DFT results

| compound | system | functional | remark | oxygen-17 quadrupolar coupling C_Q [MHz] | quadrupolar asymmetry parameter ηQ |
|---|---|---|---|---|---|
| amorphous InGaZnO4 of low density (5.53 g/cm³) | O atom (bonded to 1 In, 1 Ga and 1 Zn; 3.40 Å from the defect) at an O vacancy (charge 0; the missing O was bonded to 2 In, 1 Ga and 1 Zn; nearest metals Ga at 1.4 Å, Zn at 1.6 Å, In at 2.5 Å, In at 2.9 Å and Ga at 3.1 Å) | r²SCAN | such values missed their lab check; a learned potential made the glass | 5.72 | 0.22 |